A Cl atom (bonded to Cl) of intact adsorbed Cl2 on bare In0.5Ga0.5As(110) (coverage 0.69 per nm²) was studied in r²SCAN+rVV10 (remark: the alloy is an ordered stand-in; at best metastable, as a reacted form is lower), where its bond length Cl-Cl equals 2.32 Å and its height above the adsorbate-free surface's top heavy atom equals 2.4 Å.